DFT results

Compound; Space group; Method; Modulus of elasticity in shear [GPa]; Young's modulus [GPa]
Tb2CH2; No. 164; GGA-PBE; 64; 156
Gd4Ga2O; No. 139; r2SCAN meta-GGA; 40.9; 103
Mg3Pd; P63/mmc; r2SCAN meta-GGA; 19; 53
Li4NH; I41/a; GGA-PBE; 17.4; 46
shandite-type Ni3In2Se2; -; r2SCAN meta-GGA; 35; 91
Tl2HgSb2Te5; No. 160; r²SCAN+rVV10; 10; 28
LaPdAuInSn; P4/nmm; r2SCAN meta-GGA; 19; 55
SrTaCrB6; Imm2; r2SCAN meta-GGA; 156; 367
PdCr2O6; No. 136; GGA-PBE; 98; 257
CeReFeB6; No. 47; r2SCAN meta-GGA; 182; 437
ThOs2Ge2; No. 129; r2SCAN meta-GGA; 34; 96
Na6NiCl8; No. 225; r²SCAN+U; 15.4; 38